Computed values

Calculations on Sc2TiO5 [Cmc2_1] with r2SCAN+U yield a B0 of 173 GPa.

Calculations on ordered Mg0.5Cd0.5O [P3m1] with r²SCAN yield an ion-clamped dielectric constant (r²SCAN) of 3.92.

Calculations on MgAg7Zn4 [P-1] with r²SCAN yield an atomic volume of 16 Å³ per atom.

Calculations on interstitial iron in β-niobium hemicarbide with r²SCAN yield a Fe binding energy (one added atom) of -3.36 eV, a relaxation volume Ω_rel of an interstitial iron atom of 11.6 Å³ and a Fe-induced change in net cell magnetic moment (one atom added) of 1.69 Bohr magnetons.

Calculations on a (11-23)-oriented surface of La2Pt3Si [R-3m] with r²SCAN yield a WF of 2.9 eV.

With GGA-PBEsol, we obtain for YWC2 [Pnma] a heat of formation of -0.4 eV/atom.

With HSE06 with spin-orbit coupling, we obtain for magnesium thioindate [Fd-3m] a HSE06 direct–fundamental gap difference including SOC of 0.00 eV and an Eg(HSE06) − Eg(HSE06+SOC) of 0.02 eV.

Calculations on K2CdSiS4 [C2] with HSE yield a theoretical minimum direct energy gap of 3.98 eV and a theoretical energy gap including spin-orbit interaction of 3.82 eV.